When GeSi7 (I-42m) (-1% (001) biaxial strain) is calculated with DFT-PBE, the energy relative to the unstrained cell is 2.161 meV/atom and the mean in-plane stress, positive in tension is -1.665 GPa. When InSc2BN4 (Cm) is calculated with DFT-PBEsol, the mean distance from the Sc site to its 4 nearest neighbours is 2.083 Å.